Calculated properties

wurtzite GaN in P63mc, interstitial H next to interstitial N, charge +1, spin 1/2, about C1 symmetry, nucleus: Ga with 4 N at 1.95 to 1.97 Å, 2.91 Å from the atom with the most spin by r²SCAN on HSE06 geometries -> quadrupole coupling eQVzz/h of ⁶⁹Ga -3.88 MHz, net spin on the atom (in its Voronoi cell) 0.001 electrons